At the r²SCAN+rVV10 level, the reaction O-TaCl4* + SiH4 → O-TaHCl3* + SiH3Cl (ligand swap with a co-reactant; following O-H* + TaCl5 → O-TaCl4* + HCl; the grafted Ta is bonded to one O and one OH of the surface) on low-cristobalite SiO₂(101) with 4.9 single silanol groups per square nanometre (periodic surface cell, 1.63 nm²) shows a Ta-H internuclear distance across the new bond in the optimized product structure of 1.73 angstrom.